{"formula": "free-standing (100) slab of tetragonal (P42/nmc) Hf₀.₅Zr₀.₅O₂ with 8 cation layers", "case": "indexed using lattice parameters 3.6, 3.6 and 5.2 Å, Hf planes alternating with Zr planes, 3 exchange(s) of type O → 2 F per 37 Å² on each of the two surfaces", "xc": "one-shot HSE06 on r2SCAN+rVV10 orbitals and geometries", "remark": "not checked against measurements", "E_rel of the parent crystal (reference: bulk monoclinic P21/c) [meV per cation]": 125.5}
{"formula": "substrate-free HfO₂ film 3 cation layers thick, cut parallel to the (011) plane of the antipolar Pbca crystal", "case": "indices in the a, b, c = 10.0, 5.2, 5.0 Å setting, adsorbate-free", "xc": "LDA on r2SCAN+rVV10 geometries", "remark": "not checked against measurements", "E_rel of the parent crystal (reference: bulk monoclinic P21/c) [meV per cation]": 28.9}
{"formula": "free-standing (010) slab of nonpolar orthorhombic (Pbcn) ZrO₂ with 5 cation layers", "case": "indices in the a, b, c = 5.0, 5.6, 5.2 Å setting, adsorbate-free", "xc": "PBEsol on r2SCAN+rVV10 geometries", "remark": "not checked against measurements", "E_rel of the parent crystal (reference: bulk monoclinic P21/c) [meV per cation]": 159.5}